| formula | space group | method | K_0 [GPa] |
|---|---|---|---|
| Zr₅Se₄ | I4/m | GGA-PBEsol | 84 |
| Al₅GaSb₅As | P1 | PET-OMAD-S+D3(BJ) (machine-learned potential) | 57 |
| Lu₃FeO₆ | Cmc2₁ | PET-OMat-S (machine-learned potential) | 146 |
| YGaCO | P63mc | SevenNet-l3i5 (machine-learned potential) | 155 |
| CaSiSe₃ | Pm3̄m | WC | 62 |
| MnRu₅Ga₄ | P4/mmm | MACE-MPA-0 (machine-learned potential) | 208 |
| SnCo₂SeS₂ | C2/m | PET-OMat-S (machine-learned potential) | 69 |
| CuHg₂InS₄ | Cm | PET-MAD-S 1.6 (machine-learned potential) | 58 |